DFT results

Compound & Space group & Method & Remark & Energy of mixing from Cs2K2OI2 and Cs2Na2OI2 in the I4/mmm structure [meV/atom] \\
\hline
Cs$_2$KNaOI$_2$ & Immm & r²SCAN & doubtful: the cell and its end members may not have kept one structure & -2.605 \\